monoclinic Rb2YScSe4 in P2/m, #10 (-1.2% [001] uniaxial strain) was studied in DD-r²SCANH, where its calculated bandgap energy equals 3.1 eV.